Ag5PS4Te2 [Amm2] by r²SCAN => perceptual lightness L* 63, CIE a* 4, b* 2, colour coordinate C* (CIELAB) 5